Computed values

Task: estimate the MACE-MPA-0 (machine-learned potential) result for CdCu₃O₈SiSn in R3m, #160.
Answer: shear modulus (VRH average) 29.67 GPa, Young's modulus (Voigt–Reuss–Hill average) 82.19 GPa, elastic stiffness c11 177.8 GPa, elastic stiffness c12 120.0 GPa, elastic stiffness c13 94.67 GPa and elastic stiffness c33 130.1 GPa

Task: estimate the SevenNet-0 (machine-learned potential) result for the chromium titanium carbide CrTiC₂ in R-3m, #166.
Answer: shear modulus (VRH average) 103.8 GPa, Young's modulus (Voigt–Reuss–Hill average) 275.8 GPa, elastic stiffness c11 368.3 GPa, elastic stiffness c12 170.4 GPa, elastic stiffness c13 230.8 GPa and elastic stiffness c33 462.6 GPa

Q: What does DFT-r2SCAN give for rock-salt GaN?
A: The shear modulus (VRH average) is 164.5 GPa, the Young's modulus (Voigt–Reuss–Hill average) is 403.4 GPa, the elastic stiffness c11 is 375.5 GPa, the elastic stiffness c12 is 180.6 GPa and the elastic stiffness c44 is 233.6 GPa.
Experiment gives GaN (P63mc) a shear modulus of 118 GPa and a Young's modulus of 295 GPa (nanoindentation).

Q: What does Stillinger-Weber (force field) give for CdHgSSe in R3m, #160?
A: The shear modulus (VRH average) is 28.39 GPa, the Young's modulus (Voigt–Reuss–Hill average) is 73.10 GPa, the elastic stiffness c11 is 97.29 GPa, the elastic stiffness c12 is 37.33 GPa, the elastic stiffness c13 is 35.96 GPa and the elastic stiffness c33 is 103.4 GPa.